bixbyite Y₂O₃, N-Ge pair (NO–GeY), charge -1, spin 1/2, on the Y site with 6 O at a mean 2.28 Å, about C1 symmetry, nucleus: Y with 5 O at 2.24 to 2.35 Å and 1 N at 2.30 Å, 3.64 Å from the atom with the most spin; DD-PBE0 on HSE06 geometries (remark: this charge is never the stable one; the isotropic part lacks core polarization); isotropic ⁸⁹Y hyperfine coupling a: -15.0 MHz; axial ⁸⁹Y hyperfine coupling b (A∥ = a + 2b): -1.07 MHz